Task: estimate the rev-vdW-DF2 result for the band of the bend of GeH bonded to three Ge (4 modes per cell) at the reacting site after the step B2H6(g) → BH3* + BH3(g) (at two bonded surface atoms (bare Ge and bare Ge)) on H-terminated Ge(110) (apart from the reaction site) (in-plane cell area of 1.4 nm²) (remark: not checked against measurements; the product may have lower forms).
Answer: infrared intensity (per cell, field normal to the surface) 2.2 km/mol

Q: What does binary-encounter-Bethe (BEB) theory on G0W0 levels//ωB97X-D3(BJ) give for gaseous Ta(SiMe3)Cl4 (name: tetrachloro(trimethylsilyl)tantalum) (remark: not checked against measurements)?
A: The total electron-impact ionization cross section at 10 eV is 0.158 Å², the total electron-impact ionization cross section at 12 eV is 0.882 Å², the total electron-impact ionization cross section at 15 eV is 4.64 Å², the total electron-impact ionization cross section at 20 eV is 12.7 Å², the total electron-impact ionization cross section at 30 eV is 23.0 Å² and the total electron-impact ionization cross section at 50 eV is 30.6 Å².

Q: What does HISS give for a Si dangling bond (backed by three Si) with added Br near the interface of SiO2 on Si0.75Ge0.25(001) strained to Si (at a depth of 0.8 Å in the Si0.75Ge0.25 from interface 2) (remark: one site in one model; the site was built around H, so may be tight; a lower structure may be missing; not checked against measurements)?
A: The passivation reaction energy (negative if exothermic) exchanging atoms with Br2 molecules (Fermi level at mid-gap of Si0.75Ge0.25) is -1.40 eV and the passivation reaction energy (negative if exothermic) from HBr, releasing 1/2 H2 (Fermi level at mid-gap of Si0.75Ge0.25) is -0.84 eV.

Q: What does DD-PBE0 on HSE06 geometries give for Au on Al's site in wurtzite AlN (P63mc) (charge +2, spin 1, about C3v symmetry, nucleus: N with 4 Al at 1.87 to 1.90 Å, 2.91 Å from the atom with the most spin, mean of 6 alike)?
A: The isotropic ¹⁴N hyperfine coupling a is 1.22 MHz, the axial ¹⁴N hyperfine coupling b (A∥ = a + 2b) is 1.09 MHz, the quadrupole coupling eQVzz/h of ¹⁴N is 0.10 MHz and the net spin on the atom (in its Voronoi cell) is 0.037 electrons.

Q: What does HSE06 ΔSCF on r2SCAN+rVV10 geometries give for a surface Si atom (bonded to O and 2 Si, and to O of the adsorbate; 1.5 Å below the adsorbate-free surface's top heavy atom) beside reacted COS (inserted into a surface Si-Si bond) on Si(100)(2×1) with 0.5 ML OH and 0.5 ML H paired on each dimer, with OH confined to one side of the row (coverage 0.85 × 10¹⁴ cm⁻²) (remark: its lab check passed, but had no case like this; the surface is metastable, as it has a lower form; other products may be lower)?
A: The core-level Si 2p3/2 binding energy (from the vacuum level of the adsorbate-free surface, calibrated to one measured line) is 105.52 eV and the core-level Si 2p3/2 binding-energy shift (relative to the substrate's own line) is 1.83 eV.

Task: estimate the DD-r2SCAN result for O on As's site next to Zn on Ga's site in zinc-blende GaAs (F-43m) (in its lowest form at each charge).
Answer: relaxation volume (charge 0) -16.8 Å³, slope of the formation energy with tensile biaxial strain in the (001) plane (charge 0) 90 meV/%, slope of the formation energy with tensile strain under uniaxial stress along [110] (charge 0, minimum over orientations) 15 meV/% and slope of the formation energy with tensile strain under uniaxial stress along [110] (charge 0, maximum over orientations) 73 meV/%

Task: estimate the RPBE//rev-vdW-DF2 result for the reaction Ni(iPr-dad)2* → Ni(CH3CH(CH3)NCHCHNC(CH3)CH3)(iPr-dad)* + H* on Ni(111) (iPr-dad: 1,4-diisopropyl-1,4-diazabutadiene) (remark: the barrier may be far too high, as the path may not begin at the reactant's lowest pose).
Answer: energy of the transition state relative to the gas-phase reactant 2.05 eV

Q: What does optB88-vdW//rev-vdW-DF2 give for acac adsorbed on Al-terminated θ-CuAl2(001) precovered with 10.9 Al per nm² (1.83 nm² cell, acac: acetylacetonate) (remark: the same calculation in rev-vdW-DF2 missed its lab check on clean surfaces; the surface itself rearranges; the layer rearranges into a higher form than its reference, and a lower one may exist)?
A: The formation energy (against CH4(g), H2O(g) and H2(g)) is 2.55 eV.

Task: estimate the rev-vdW-DF2 result for N(ads) on the Ru (10-10) facet (4.3 N/nm² adlayer (3 per cell), weakest-bound atom in its most stable position, in the presence of the other adatoms).
Answer: vibrational frequency of N in the fixed host (lowest of three modes) 393 cm⁻¹, vibrational frequency of N in the fixed host (middle of three modes) 455 cm⁻¹ and vibrational frequency of N in the fixed host (highest of three modes) 570 cm⁻¹

Task: estimate the r2SCAN result for a C vacancy near the interface of nitrided SiO2 on the polar faces of 4H-SiC (3.2 Å into the 4H-SiC from interface 2, the C face, (000-1), of 4H-SiC against nitrided SiO2, at a site bonded to 4 Si) (remark: one site in one model; includes a wider rearrangement of the stack; the carrier is trapped on other atoms nearby; involves a charge that breaks a bond of the interface's own; the same calculation in HSE06 missed its lab check).
Answer: effective correlation energy U (charge 0) 1.17 eV and effective correlation energy U (charge -1) 0.67 eV

Task: estimate the r2SCAN result for LuAlSi (Cmcm) (remark: not checked against measurements).
Answer: Fermi surface area summed over both spins 16.5 Å⁻², mean Fermi velocity 7.77 ×10⁵ m/s and density of states at the Fermi level 0.262 states/(eV atom)

Task: estimate the rev-vdW-DF2//r2SCAN+rVV10 result for the reaction O-H* + O-La(OH)2* → (O)2La(OH)* + H2O (condensation; following O-H* + LaCp3 → O-La(C5H5)2* + CpH and then O-La(C5H5)2* + H2O → O-La(C5H5)(OH)* + CpH and then O-La(C5H5)(OH)* + H2O → O-La(OH)2* + CpH; the grafted La is bonded to one O and two OH of the surface) on hydroxylated (0001) slab of hexagonal La2O3 bearing 10.0 OH per square nanometer of surface (A = 1.20 nm² per surface cell) (remark: not checked against measurements).
Answer: reaction energy (to the separated products) 1.40 eV, reaction energy (to the separated products, at the best site found) 1.17 eV, reaction energy (to the adsorbed products, before desorption) 0.51 eV and desorption energy of the gaseous product 0.89 eV

Q: What does r2SCAN+rVV10 give for a C atom (in C9H24N3Zr; bonded to 3 H and N; one of 3 alike) of the adsorbed product of the step O-H* + Zr(NEtMe)4 → O-Zr(NEtMe)3* + HNEtMe on amorphous Ta2O5 with a surface OH density of 4.7 nm⁻² (coverage 0.79 × 10¹⁴ cm⁻²) (remark: one small patch, and a learned potential made the glass; the surface is metastable, as it has a lower form; the product may have lower forms)?
A: The shortest bond length C-H is 1.09 Å, the longest bond length C-H is 1.10 Å, the bond length C-N is 1.45 Å and the height above the adsorbate-free surface's top heavy atom is 1.8 Å.

Q: What does PBEsol give for Si-substituted Hf site at the (011) twin boundary of monoclinic-phase HfO2 (q = 0, boundary area per solute 1.13 nm²) (remark: not checked against measurements; the cut leaves faces that lie above the crystal's plain ones)?
A: The Rice-Wang change in the work of separation per solute atom (negative if embrittling) (solute at its most stable site on either fracture surface) is -0.46 eV.

Task: estimate the harmonic transition-state theory on r2SCAN+rVV10//rev-vdW-DF2 result for the reaction NbCl5* → NbCl4* + Cl* on Si-terminated NbSi2(10-12) precovered with 5.2 I per nm² (1.53 nm² cell) (remark: the same calculation in rev-vdW-DF2 missed its lab check on clean surfaces' barriers; only an estimate, as no saddle converged; may be too fast, as any rise to the separated fragments isn't counted).
Answer: log10 of the forward rate constant in s⁻¹ (200 °C) 8.9, log10 of the forward rate constant in s⁻¹ (300 °C) 9.4 and log10 of the forward rate constant in s⁻¹ (400 °C) 9.7

Task: estimate the r2SCAN result for the (H_{i}–W_{Hf}) defect complex in ordered Hf0.5Zr0.5O2 (Pc) (total spin moment of 1 μB in the +2 charge state and 2 μB in the +1 charge state, with a metastable structure in the +2 charge state) (remark: the pair isn't bound at some charges; the host also self-traps holes; such barriers missed their lab check, and real ones can be far lower).
Answer: Marcus capture barrier (hole capture at charge +1) 0.78 eV